Simulation summary

crystal, case, theory, remark, result
amorphous 1:3:6 indium-gallium-zinc oxide, "O atom (neighbours Ga at 1.89 Å (which has 4 O), Ga at 1.90 Å (4 O), Ga at 1.91 Å (4 O)), pristine structure from quench run 4, 1 eV line broadening, absolute energy scale set by the measured peak of ZnO", LAK with a full core hole on r²SCAN geometries, such values missed their lab check; a learned potential made the glass, onset of the O K-edge absorption (where the cross-section reaches 0.25 Mb) 532.98 eV; centroid of the O K-edge absorption (over 528 to 548 eV) 538.58 eV; peak energy of the O K-edge absorption (the only peak) 535.3 eV
amorphous InGaZnO4 of low density (5.53 g/cm³), "O atom (neighbours In at 2.06 Å (which has 5 O), In at 2.10 Å (5 O), In at 2.12 Å (5 O), Zn at 2.23 Å (5 O)), defect-free, quenched sample 4, 1 eV broadening, energy scale calibrated to ZnO's measured peak", r²SCAN with a full core hole, such values missed their lab check; a learned potential made the glass, onset of the O K-edge absorption (where the cross-section reaches 0.25 Mb) 531.79 eV; centroid of the O K-edge absorption (over 528 to 548 eV) 538.37 eV; peak energy of the O K-edge absorption (1st of 4 peaks) 534.2 eV; peak energy of the O K-edge absorption (2nd of 4 peaks) 535.9 eV; peak energy of the O K-edge absorption (3rd of 4 peaks) 539.9 eV; peak energy of the O K-edge absorption (4th of 4 peaks) 542.4 eV
amorphous 2:2:1 indium-gallium-zinc oxide, "mean spectrum of 8 random O atoms, pristine structure from quench run 1, 1 eV line broadening, absolute energy scale set by the measured peak of ZnO", LAK with a full core hole on r²SCAN geometries, such values missed their lab check; a learned potential made the glass, onset of the O K-edge absorption (where the cross-section reaches 0.25 Mb) 531.95 eV; centroid of the O K-edge absorption (over 528 to 548 eV) 538.33 eV; peak energy of the O K-edge absorption (1st of 2 peaks) 533.9 eV; peak energy of the O K-edge absorption (2nd of 2 peaks) 536.7 eV
amorphous In-Zn oxide (In:Zn = 1:1), "O atom (neighbours Zn at 1.93 Å (which has 4 O), Zn at 1.97 Å (3 O), In at 2.18 Å (5 O), In at 2.34 Å (5 O); 2.77 Å from the defect) at an O vacancy (charge 0; the missing O was bonded to 2 In and 1 Zn; nearest metals Zn at 1.7 Å, In at 1.7 Å, In at 2.1 Å, In at 3.2 Å and In at 3.4 Å), 1 eV broadening, energy scale calibrated to ZnO's measured peak", r²SCAN with a full core hole, such values missed their lab check; a learned potential made the glass, onset of the O K-edge absorption (where the cross-section reaches 0.25 Mb) 531.57 eV; centroid of the O K-edge absorption (over 528 to 548 eV) 538.46 eV; peak energy of the O K-edge absorption (1st of 4 peaks) 533.3 eV; peak energy of the O K-edge absorption (2nd of 4 peaks) 535.4 eV; peak energy of the O K-edge absorption (3rd of 4 peaks) 537.7 eV; peak energy of the O K-edge absorption (4th of 4 peaks) 543.3 eV
amorphous 3:1:2 indium-gallium-zinc oxide, "O atom (of a hydroxyl; neighbours Zn at 1.97 Å (which has 5 O), In at 2.31 Å (5 O), In at 2.34 Å (5 O); H at 0.998 Å; 1.0 Å from the defect) at interstitial H (charge +1; as a hydroxyl; nearest metals Zn at 2.3 Å, Zn at 2.3 Å, In at 2.6 Å, In at 2.9 Å and In at 3.0 Å), broadened by 1 eV, energy scale aligned to the experimental peak of ZnO", LAK with a full core hole on r²SCAN geometries, such values missed their lab check; a learned potential made the glass, onset of the O K-edge absorption (where the cross-section reaches 0.25 Mb) 533.19 eV; centroid of the O K-edge absorption (over 528 to 548 eV) 539.31 eV; peak energy of the O K-edge absorption (1st of 4 peaks) 535.0 eV; peak energy of the O K-edge absorption (2nd of 4 peaks) 537.0 eV; peak energy of the O K-edge absorption (3rd of 4 peaks) 539.5 eV; peak energy of the O K-edge absorption (4th of 4 peaks) 546.4 eV
amorphous indium gallium oxide with an atomic In:Ga ratio of 1:1, "mean spectrum of 8 random O atoms, pristine structure from quench run 3, 1 eV line broadening, absolute energy scale set by the measured peak of ZnO", r²SCAN with half a core hole, such values missed their lab check; a learned potential made the glass, onset of the O K-edge absorption (where the cross-section reaches 0.25 Mb) 531.97 eV; centroid of the O K-edge absorption (over 528 to 548 eV) 538.91 eV; peak energy of the O K-edge absorption (1st of 4 peaks) 534.8 eV; peak energy of the O K-edge absorption (2nd of 4 peaks) 537.2 eV; peak energy of the O K-edge absorption (3rd of 4 peaks) 539.7 eV; peak energy of the O K-edge absorption (4th of 4 peaks) 546.5 eV
amorphous indium zinc oxide with an atomic In:Zn ratio of 1:3, "O atom (neighbours Zn at 1.92 Å (which has 4 O), Zn at 1.93 Å (4 O), Zn at 1.96 Å (4 O), Zn at 2.02 Å (5 O)), pristine structure from quench run 1, 1 eV line broadening, absolute energy scale set by the measured peak of ZnO", r²SCAN with half a core hole, such values missed their lab check; a learned potential made the glass, onset of the O K-edge absorption (where the cross-section reaches 0.25 Mb) 532.22 eV; centroid of the O K-edge absorption (over 528 to 548 eV) 539.22 eV; peak energy of the O K-edge absorption (1st of 4 peaks) 534.2 eV; peak energy of the O K-edge absorption (2nd of 4 peaks) 536.4 eV; peak energy of the O K-edge absorption (3rd of 4 peaks) 538.3 eV; peak energy of the O K-edge absorption (4th of 4 peaks) 541.1 eV
amorphous In₂O₃ (a-In₂O₃), "O atom (neighbours In at 2.04 Å (which has 5 O), In at 2.06 Å (6 O), In at 2.09 Å (5 O)), pristine structure from quench run 2, 1 eV line broadening, absolute energy scale set by the measured peak of ZnO", LAK with a full core hole on r²SCAN geometries, such values missed their lab check; a learned potential made the glass, onset of the O K-edge absorption (where the cross-section reaches 0.25 Mb) 531.31 eV; centroid of the O K-edge absorption (over 528 to 548 eV) 538.24 eV; peak energy of the O K-edge absorption (1st of 2 peaks) 533.8 eV; peak energy of the O K-edge absorption (2nd of 2 peaks) 537.7 eV
amorphous 4:1:1 indium-gallium-zinc oxide, "O atom (neighbours In at 2.10 Å (which has 5 O), In at 2.12 Å (5 O), In at 2.12 Å (5 O), In at 2.52 Å (6 O); 2.74 Å from the defect) at an O vacancy (charge +2; the missing O was bonded to 3 In and 1 Zn; nearest metals In at 2.3 Å, In at 2.4 Å, In at 2.4 Å, Zn at 2.7 Å and Ga at 3.6 Å), broadened by 1 eV, energy scale aligned to the experimental peak of ZnO", r²SCAN with half a core hole, such values missed their lab check; a learned potential made the glass; includes a lasting rearrangement of the glass, onset of the O K-edge absorption (where the cross-section reaches 0.25 Mb) 530.82 eV; centroid of the O K-edge absorption (over 528 to 548 eV) 538.28 eV; peak energy of the O K-edge absorption (1st of 3 peaks) 533.2 eV; peak energy of the O K-edge absorption (2nd of 3 peaks) 538.4 eV; peak energy of the O K-edge absorption (3rd of 3 peaks) 542.1 eV
amorphous 5:1:3 indium-gallium-zinc oxide, "O atom (neighbours In at 1.99 Å (which has 5 O), In at 2.04 Å (6 O), In at 2.11 Å (6 O)), pristine structure from quench run 4, 1 eV line broadening, absolute energy scale set by the measured peak of ZnO", r²SCAN with a full core hole, such values missed their lab check; a learned potential made the glass, onset of the O K-edge absorption (where the cross-section reaches 0.25 Mb) 531.26 eV; centroid of the O K-edge absorption (over 528 to 548 eV) 538.60 eV; peak energy of the O K-edge absorption (1st of 4 peaks) 533.1 eV; peak energy of the O K-edge absorption (2nd of 4 peaks) 538.1 eV; peak energy of the O K-edge absorption (3rd of 4 peaks) 544.0 eV; peak energy of the O K-edge absorption (4th of 4 peaks) 546.7 eV
amorphous In-Ga-Zn oxide (In:Ga:Zn = 3:1:1), "O atom (neighbours Ga at 1.98 Å (which has 5 O), Zn at 1.99 Å (4 O), In at 2.08 Å (5 O), In at 2.20 Å (6 O)), defect-free, quenched sample 1, 1 eV broadening, energy scale calibrated to ZnO's measured peak", r²SCAN with half a core hole, such values missed their lab check; a learned potential made the glass, onset of the O K-edge absorption (where the cross-section reaches 0.25 Mb) 531.97 eV; centroid of the O K-edge absorption (over 528 to 548 eV) 539.13 eV; peak energy of the O K-edge absorption (1st of 3 peaks) 535.6 eV; peak energy of the O K-edge absorption (2nd of 3 peaks) 540.1 eV; peak energy of the O K-edge absorption (3rd of 3 peaks) 545.9 eV
amorphous 1:3:2 indium-gallium-zinc oxide, "O atom (neighbours Ga at 1.92 Å (which has 4 O), Ga at 1.93 Å (4 O), In at 2.14 Å (5 O); 2.51 Å from the defect) at an O vacancy (charge +2; the missing O was bonded to 1 In and 3 Ga; nearest metals Ga at 2.2 Å, In at 2.3 Å, Ga at 2.5 Å, Ga at 2.6 Å and Ga at 3.0 Å), broadened by 1 eV, energy scale aligned to the experimental peak of ZnO", r²SCAN with half a core hole, such values missed their lab check; a learned potential made the glass, onset of the O K-edge absorption (where the cross-section reaches 0.25 Mb) 531.86 eV; centroid of the O K-edge absorption (over 528 to 548 eV) 538.58 eV; peak energy of the O K-edge absorption (1st of 4 peaks) 533.9 eV; peak energy of the O K-edge absorption (2nd of 4 peaks) 538.0 eV; peak energy of the O K-edge absorption (3rd of 4 peaks) 543.7 eV; peak energy of the O K-edge absorption (4th of 4 peaks) 546.2 eV
amorphous 2:1:1 indium-gallium-zinc oxide, "O atom (neighbours Zn at 2.00 Å (which has 4 O), Zn at 2.05 Å (4 O), In at 2.06 Å (5 O), Zn at 2.11 Å (4 O)), pristine structure from quench run 3, 1 eV line broadening, absolute energy scale set by the measured peak of ZnO", r²SCAN with a full core hole, such values missed their lab check; a learned potential made the glass, onset of the O K-edge absorption (where the cross-section reaches 0.25 Mb) 531.35 eV; centroid of the O K-edge absorption (over 528 to 548 eV) 538.21 eV; peak energy of the O K-edge absorption (the only peak) 535.1 eV
amorphous Ga₂O₃ (a-Ga₂O₃), "O atom (of a hydroxyl; neighbours Ga at 2.00 Å (which has 6 O), Ga at 2.00 Å (5 O), Ga at 2.32 Å (5 O); H at 1.006 Å; 1.01 Å from the defect) at interstitial H (charge +1; as a hydroxyl; nearest metals Ga at 2.4 Å, Ga at 2.5 Å, Ga at 2.6 Å, Ga at 2.6 Å and Ga at 2.7 Å), broadened by 1 eV, energy scale aligned to the experimental peak of ZnO", LAK with a full core hole on r²SCAN geometries, such values missed their lab check; a learned potential made the glass, onset of the O K-edge absorption (where the cross-section reaches 0.25 Mb) 534.00 eV; centroid of the O K-edge absorption (over 528 to 548 eV) 539.88 eV; peak energy of the O K-edge absorption (1st of 2 peaks) 535.3 eV; peak energy of the O K-edge absorption (2nd of 2 peaks) 539.0 eV
amorphous 1:1:2 indium-gallium-zinc oxide, "O atom (neighbours Ga at 1.86 Å (which has 4 O), Zn at 1.91 Å (4 O), In at 2.13 Å (3 O); 3.41 Å from the defect) at an O vacancy (charge 0; the missing O was bonded to 1 In, 1 Ga and 2 Zn; nearest metals In at 1.5 Å, Zn at 2.2 Å, Zn at 2.3 Å, Ga at 2.7 Å and Zn at 3.5 Å), broadened by 1 eV, energy scale aligned to the experimental peak of ZnO", r²SCAN with half a core hole, such values missed their lab check; a learned potential made the glass, onset of the O K-edge absorption (where the cross-section reaches 0.25 Mb) 531.95 eV; centroid of the O K-edge absorption (over 528 to 548 eV) 538.71 eV; peak energy of the O K-edge absorption (1st of 3 peaks) 537.5 eV; peak energy of the O K-edge absorption (2nd of 3 peaks) 542.0 eV; peak energy of the O K-edge absorption (3rd of 3 peaks) 545.6 eV
amorphous 1:1:4 indium-gallium-zinc oxide, "O atom (neighbours Zn at 1.91 Å (which has 3 O), Zn at 1.96 Å (4 O), Zn at 1.98 Å (4 O), Zn at 2.02 Å (4 O); 2.9 Å from the defect) at an O vacancy (charge +2; the missing O was bonded to 1 In, 1 Ga and 1 Zn; nearest metals In at 2.2 Å, Zn at 2.3 Å, Ga at 2.8 Å, Zn at 3.1 Å and Zn at 3.4 Å), broadened by 1 eV, energy scale aligned to the experimental peak of ZnO", r²SCAN with half a core hole, such values missed their lab check; a learned potential made the glass, onset of the O K-edge absorption (where the cross-section reaches 0.25 Mb) 531.99 eV; centroid of the O K-edge absorption (over 528 to 548 eV) 538.73 eV; peak energy of the O K-edge absorption (the only peak) 537.2 eV
amorphous In-Ga-Zn oxide (In:Ga:Zn = 5:1:6), "O atom (neighbours Ga at 1.87 Å (which has 4 O), Zn at 2.06 Å (4 O), In at 2.16 Å (6 O), In at 2.26 Å (5 O)), defect-free, quenched sample 2, 1 eV broadening, energy scale calibrated to ZnO's measured peak", r²SCAN with a full core hole, such values missed their lab check; a learned potential made the glass, onset of the O K-edge absorption (where the cross-section reaches 0.25 Mb) 532.14 eV; centroid of the O K-edge absorption (over 528 to 548 eV) 538.77 eV; peak energy of the O K-edge absorption (1st of 3 peaks) 534.6 eV; peak energy of the O K-edge absorption (2nd of 3 peaks) 536.4 eV; peak energy of the O K-edge absorption (3rd of 3 peaks) 538.8 eV
amorphous 2:1:2 indium-gallium-zinc oxide, O atom (of those within 4 Å) whose 1s level changes most at an O vacancy (charge +2), LAK with a full core hole on r²SCAN geometries, such values missed their lab check; a learned potential made the glass; some sites include a lasting rearrangement of the glass, "onset of the O K-edge absorption (where the cross-section reaches 0.25 Mb, with 1 eV broadening, calibrated to ZnO's measured peak, mean over 16 sites) 531.49 eV; onset of the O K-edge absorption (where the cross-section reaches 0.25 Mb, with 1 eV broadening, calibrated to ZnO's measured peak, lowest of 16 sites) 529.94 eV; onset of the O K-edge absorption (where the cross-section reaches 0.25 Mb, with 1 eV broadening, calibrated to ZnO's measured peak, highest of 16 sites) 532.24 eV; scatter (1σ) of the onset of the O K-edge absorption (over 16 sites) 0.57 eV; centroid of the O K-edge absorption (over 528 to 548 eV, with 1 eV broadening, calibrated to ZnO's measured peak, mean over 16 sites) 538.36 eV; centroid of the O K-edge absorption (over 528 to 548 eV, with 1 eV broadening, calibrated to ZnO's measured peak, lowest of 16 sites) 538.02 eV"
amorphous 1:2:1 indium-gallium-zinc oxide, "O atom (of a hydroxyl; neighbours Ga at 2.07 Å (which has 5 O), In at 2.23 Å (6 O), In at 2.25 Å (5 O); H at 0.978 Å; 0.98 Å from the defect) at interstitial H (charge +1; as a hydroxyl; nearest metals Ga at 2.5 Å, In at 2.7 Å, Zn at 2.7 Å, In at 2.9 Å and Ga at 2.9 Å), broadened by 1 eV, energy scale aligned to the experimental peak of ZnO", LAK with a full core hole on r²SCAN geometries, such values missed their lab check; a learned potential made the glass, onset of the O K-edge absorption (where the cross-section reaches 0.25 Mb) 533.81 eV; centroid of the O K-edge absorption (over 528 to 548 eV) 539.72 eV; peak energy of the O K-edge absorption (1st of 3 peaks) 536.2 eV; peak energy of the O K-edge absorption (2nd of 3 peaks) 538.5 eV; peak energy of the O K-edge absorption (3rd of 3 peaks) 545.9 eV
amorphous In-Ga-Zn oxide (In:Ga:Zn = 10:1:1), O atom (of those within 4 Å) whose 1s level changes most at an O vacancy (charge 0), r²SCAN with half a core hole, such values missed their lab check; a learned potential made the glass; most sites may ionize in a larger cell; some sites include a lasting rearrangement of the glass, "onset of the O K-edge absorption (where the cross-section reaches 0.25 Mb, with 1 eV broadening, calibrated to ZnO's measured peak, mean over 14 sites) 531.01 eV; onset of the O K-edge absorption (where the cross-section reaches 0.25 Mb, with 1 eV broadening, calibrated to ZnO's measured peak, lowest of 14 sites) 530.51 eV; onset of the O K-edge absorption (where the cross-section reaches 0.25 Mb, with 1 eV broadening, calibrated to ZnO's measured peak, highest of 14 sites) 531.30 eV; scatter (1σ) of the onset of the O K-edge absorption (over 14 sites) 0.23 eV; onset of the O K-edge absorption (where the cross-section reaches 0.25 Mb, with 1 eV broadening, calibrated to ZnO's measured peak, mean over the 3 sites where it's bonded to 2 In and 1 Ga) 531.09 eV; onset of the O K-edge absorption (where the cross-section reaches 0.25 Mb, with 1 eV broadening, calibrated to ZnO's measured peak, mean over the 5 sites where it's bonded to 4 In) 530.91 eV"
amorphous In-Ga-Zn oxide (In:Ga:Zn = 4:2:3), "O atom (neighbours Zn at 1.93 Å (which has 4 O), Zn at 2.01 Å (4 O), In at 2.17 Å (6 O), In at 2.24 Å (6 O)), defect-free, quenched sample 1, 1 eV broadening, energy scale calibrated to ZnO's measured peak", r²SCAN with half a core hole, such values missed their lab check; a learned potential made the glass, onset of the O K-edge absorption (where the cross-section reaches 0.25 Mb) 531.80 eV; centroid of the O K-edge absorption (over 528 to 548 eV) 538.57 eV; peak energy of the O K-edge absorption (1st of 2 peaks) 534.3 eV; peak energy of the O K-edge absorption (2nd of 2 peaks) 536.8 eV